Q: What does rev-vdW-DF2 on r²SCAN+rVV10 geometries give for one CH4 molecule on free-standing monolayer h-BN with a 16-atom hole (four rings, fused as in pyrene) whose 10 rim atoms each carry one H (the relaxed defect's two sides differ, and one is called the upper) (remark: r2SCAN+rVV10 missed its lab check on the few such cases measured; the top lies outside the opening, and another way may avoid it; partly strain, at r2SCAN+rVV10's lattice constant)?
A: The barrier to pass through the sheet from its physisorption well on the way in from above is 0.045 eV.